Calculated properties

Formula, Space group, System, Functional, Remark, Calculated band gap [eV], measured
BaMn2PAs, No. 107, -, hybrid DFT (HSE06), doubtful: it relaxed to a cell whose proportions differ from the given one's by over 8%, 0.00, -
MgHfIrZn, F-43m, on the lattice of MgTiIrZn, WC, -, 0.00, -
HfWZr2C4, No. 47, -, optPBE-vdW, -, 0.00, -
BaSb2O6, P4/mmm, +1% biaxial strain in the (001) plane, DFT (PBEsol), -, 0.00, -
CsSrCO3F, No. 187, -, hybrid DFT (HSE06), -, 6.06, -
Ac4SeS3Cl4, No. 215, -, DFT (r2SCAN), -, 3.90, -
Ni2PtSe6, R-3, -, HSE06+D3(BJ), -, 0.00, -
YSn3Sb4, No. 221, -, r2SCAN+rVV10, -, 0.00, -
ordered AgInS0.5Se1.5, No. 5, -, DFT (PBEsol), -, 0.00, -
ordered GaP0.6Sb0.4, No. 160, -, hybrid DFT (HSE06), -, 0.36, -
ZrAuAl, P63mc, -, hybrid DFT (HSE06), -, 0.00, -
chalcopyrite copper indium telluride, -, "ε = -3% along [100], all other strain components zero", HISS, -, 1.49, "unstrained CuInTe2 (chalcopyrite, I-42d): band gap = 0.95 eV (298 K)"
Hf3Si3N8, No. 166, -, HISS+SOC, -, 2.92, -
Mg2CdZn3Te6, P3m1, -, hybrid DFT (HSE06), -, 2.09, -
CaTaVO6, No. 8, -, AM05+U, -, 2.84, -
VPd3, No. 69, -, HSE03, -, 0.00, -